Simulation summary

r2SCAN+rVV10 predicts that orthorhombic Cs2CoS2 (#72) (remark: without LO-TO splitting) has a highest-frequency Γ mode without LO–TO splitting of 307 cm⁻¹. r²SCAN predicts that CaAgP (Pnma) (at 300 K) has a cutoff frequency for 50% of the phonon heat transport in 100 nm grains of 50 cm⁻¹ and a cutoff frequency for 90% of the phonon heat transport in 100 nm grains of 211 cm⁻¹.